We ran GGA-PBEsol on SnHg4Se2Te3 (Cm) and found that its bulk modulus B_0 is 50 GPa.
When TaTi2W3 (P4/mmm) is calculated with r²SCAN (remark: without LO-TO splitting), the highest phonon wavenumber at q = 0 (without LO–TO splitting) is 260 cm^-1.